Computed values

Task: estimate the r²SCAN+rVV10//rev-vdW-DF2 result for MoOCl(a) → MoO(a) + Cl(a) on the Mo(321) facet (remark: the same calculation in rev-vdW-DF2 missed its lab check).
Answer: activation energy (E_a) relative to the adsorbed reactant state 0.06 eV

Q: What does RPBE//rev-vdW-DF2 give for loss of a C atom from CCHCHCHC* to the Ru(0001) surface, leaving CHCHCHC* + C*?
A: The activation energy (E_a) relative to the adsorbed reactant state is 1.67 eV.

Q: What does RPBE//rev-vdW-DF2 give for the ring opening of cyclic C6* to a C6* chain on the Rh(111) surface (chain-C6: a chain of bare carbon atoms, ring-C6: a ring of bare carbon atoms)?
A: The activation energy (E_a) relative to the adsorbed reactant state is 1.17 eV.